crystal	space group	method	result
RuNiLa2O6	R-3, rhombohedral	r2SCAN+U	average La Bader charge 2.15 e; average Ni Bader charge 1.34 e; average Ru Bader charge 1.79 e; average O Bader charge -1.24 e
Sc2Pt2O7	Fd-3m, cubic	r2SCAN	average Pt Bader charge 1.64 e; average Sc Bader charge 2.15 e; average O Bader charge -1.08 e
Sr6PoSe5	C2/m	r2SCAN+rVV10	average Sr Bader charge 1.50 e; average Po Bader charge -1.41 e; average Se Bader charge -1.51 e
Zn2SrO3	Immm, orthorhombic	r2SCAN	average Sr Bader charge 1.60 e; average Zn Bader charge 1.26 e; average O Bader charge -1.38 e
RhBa3NaO6	R-3c, rhombohedral	r2SCAN	average Na Bader charge 0.86 e; average Ba Bader charge 1.55 e; average Rh Bader charge 1.72 e; average O Bader charge -1.20 e
C6H10N4O8S2Zn	P-1, triclinic	r2SCAN+rVV10	average Zn Bader charge 1.42 e; average C Bader charge 0.28 e; average O Bader charge -1.37 e; average N Bader charge -0.83 e; average H Bader charge 0.43 e; average S Bader charge 3.45 e
RbAl(SO4)2	P-3m1	r2SCAN	average Rb Bader charge 0.92 e; average Al Bader charge 2.65 e; average S Bader charge 4.18 e; average O Bader charge -1.49 e
MnSrPF	P4/nmm, tetragonal	r2SCAN	average Sr Bader charge 1.61 e; average Mn Bader charge 0.81 e; average P Bader charge -1.56 e; average F Bader charge -0.87 e
CdKAsCl6	P312, trigonal	r2SCAN+rVV10	average K Bader charge 0.87 e; average Cd Bader charge 1.23 e; average As Bader charge 1.38 e; average Cl Bader charge -0.58 e
PtPuH6	R-3m, rhombohedral	r2SCAN	average Pu Bader charge 1.69 e; average Pt Bader charge -0.04 e; average H Bader charge -0.28 e
Bi2Ga2Ba	I4/mmm, tetragonal	r2SCAN+rVV10	average Ba Bader charge 1.29 e; average Ga Bader charge -0.06 e; average Bi Bader charge -0.58 e
FrSnAs	P63mc	r2SCAN+rVV10	average Fr Bader charge 0.69 e; average Sn Bader charge 0.28 e; average As Bader charge -0.96 e
LaNa2SbS4	Imma, orthorhombic	r2SCAN	average Na Bader charge 0.87 e; average La Bader charge 1.90 e; average Sb Bader charge 1.29 e; average S Bader charge -1.23 e
CuPd3Ca2	R-3m, rhombohedral	r2SCAN	average Ca Bader charge 1.35 e; average Pd Bader charge -0.83 e; average Cu Bader charge -0.20 e
Cu3MgLa2	P-3m1, trigonal	r2SCAN	average La Bader charge 1.21 e; average Mg Bader charge 1.39 e; average Cu Bader charge -1.27 e
HfBa3S5	I4/mcm, tetragonal	r2SCAN+rVV10	average Ba Bader charge 1.49 e; average Hf Bader charge 2.06 e; average S Bader charge -1.31 e